Simulation summary

Q: What does r2SCAN+rVV10//rev-vdW-DF2 give for the reaction MoCl4* + Al* → MoCl3* + AlCl* on Mo(111) (remark: the same calculation in rev-vdW-DF2 missed its lab check; only an estimate, as no saddle converged)?
A: The activation barrier with respect to the separately adsorbed reactants is 0.76 eV.

Task: estimate the optB88-vdW//rev-vdW-DF2 result for the reaction H2* + F* → HF* + H* on Ru(0001) precovered with 5.9 I per nm² (1.02 nm² cell) (remark: the same calculation in rev-vdW-DF2 missed its lab check on clean surfaces' barriers; the barrier may be too high, as the path starts above the reactants' lowest state).
Answer: activation barrier with respect to the separately adsorbed reactants 0.90 eV, reverse E_a relative to isolated adsorbed products 0.62 eV and coverage-induced shift of the transition-state energy from its clean-surface value, both relative to the gas phase 0.44 eV